DFT results

When Co replacing Ga (CoGa) (6-fold site) in a sheet of Ga2S3 (1 in 16) is calculated with r2SCAN+rVV10 (remark: doubtful), the ionization potential is 6.86 eV. We ran HSE06 on the (010) Na2Li2NpO5 surface (space group Cm, monoclinic) (6.7 Å film) and found that its ionization potential is 5.17 eV. We ran HISS+SOC on the (100) AgCuAl2Se4 surface (space group I-42m, tetragonal) (14.0 Å film) and found that its ionization potential is 6.50 eV. We ran rVV10 on a 2D form of Hf4ZrSe10 (space group C2/m, monoclinic) (1 layer) and found that its ionization potential is 5.69 eV. We ran mTASK on the (001) surface of HfSnO4 (space group P2/c) (10.5 Å film) and found that its ionization potential is 6.83 eV. We ran PBEsol on the (010) Ga2BP3 surface (space group Cm, monoclinic) (16.3 Å film) and found that its ionization potential is 5.12 eV. We ran HSE06 on the (100) Sr2CoTcO6 surface (space group I4/m, tetragonal) (10.9 Å film) (remark: not the ground state) and found that its ionization potential is 5.64 eV. When the (010) LiLa2NbO6 surface (space group P21/c, monoclinic) (8.6 Å film) is calculated with HISS, the ionization potential is 6.88 eV. We ran HSE06+D3 on a 2D form of Hf2Zr3Se10 (space group C2/m, monoclinic) (1 layer) and found that its ionization potential is 6.14 eV. When a sheet of MnGeS4 (space group C2/m) (2 layers) is calculated with HSE06, the ionization potential is 6.62 eV. When the (100) Fr4RbBr5 surface (space group Immm, orthorhombic) (10.2 Å film) is calculated with r2SCAN, the ionization potential is 5.51 eV. We ran r2SCAN on the (11-20) surface of KBiTe2 (space group R-3m) (4.5 Å film) and found that its ionization potential is 4.64 eV. We ran PBEsol on the (010) Cd4ZnSeTe4 surface (space group Cm, monoclinic) (8.9 Å film) and found that its ionization potential is 5.35 eV. When S replacing Se (SSe) in a sheet of GaSe (1 in 18) is calculated with PBEsol, the ionization potential is 5.90 eV. When the (010) SiGe surface (space group Fmmm, orthorhombic) (14.3 Å film, hydrogen-capped) is calculated with HSE06, the ionization potential is 4.61 eV. We ran r2SCAN on the (001) Ba2Si surface (space group Pnma, orthorhombic) (19.9 Å film) and found that its ionization potential is 1.97 eV. We ran r2SCAN on N substituting for O (next to 2 Ge and 1 Pd) in a sheet of Pd2GeO6 (1 in 30) (remark: doubtful) and found that its ionization potential is 8.17 eV. We ran vdW-DF3-opt1 on a 2D form of HfPt2S6 (space group R-3, rhombohedral) (2 layers) and found that its ionization potential is 6.19 eV. We ran PBEsol on the (11-20) ScAlN2 surface (space group P3m1, trigonal) (6.6 Å film) and found that its ionization potential is 4.67 eV. We ran r2SCAN+D3(BJ)-ATM on the (11-20) surface of SrBiO3 (space group R-3) (6.1 Å film) and found that its ionization potential is 5.50 eV. We ran HSEsol on the (11-20) InBiSe2 surface (space group R3m, rhombohedral) (8.4 Å film) and found that its ionization potential is 5.01 eV. We ran PBEsol on a 2D form of Bi2S2Se and found that its ionization potential is 6.38 eV. We ran PBEsol on a slab model of the (11-20) surface of PbSnTe2 (about 9 Å thick ({110} on the underlying cubic axes)) and found that its ionization potential is 4.52 eV. We ran r2SCAN+D3(BJ) on a 2D form of Hf3PtSe8 (space group C2/m, monoclinic) (1 layer) and found that its ionization potential is 5.66 eV. We ran N12 on a 2D form of In4Se3S (space group Pm, monoclinic) (2 layers) (remark: doubtful) and found that its ionization potential is 5.63 eV. We ran PBEsol on the (11-20) surface of CdZn3Te4 (space group R3m) (8.7 Å film) and found that its ionization potential is 5.23 eV. We ran HISS+SOC on the (010) Cs2TiF4Cl2 surface (space group C2/m, monoclinic) (10.3 Å film) and found that its ionization potential is 8.69 eV. We ran r2SCAN on the (010) surface of Ga3BNAs3 (space group Cm) (9.1 Å film) and found that its ionization potential is 5.11 eV. We ran r2SCAN+rVV10+SOC on a sheet of BiIn3Sb2Te9 (space group Cm) (2 layers) (remark: doubtful) and found that its ionization potential is 5.25 eV. When a 2D form of Sn2PtS6 (space group C2/m, monoclinic) (2 layers) is calculated with HSE06+D3, the ionization potential is 6.96 eV. When Cd substituting for Ga in a sheet of HgGaTeI (1 in 9) is calculated with HSE06 (remark: doubtful), the ionization potential is 5.75 eV. We ran HSE06 on the (100) zircon-type LuVO4 surface (space group I41/amd, tetragonal) (7.0 Å film) and found that its ionization potential is 8.48 eV.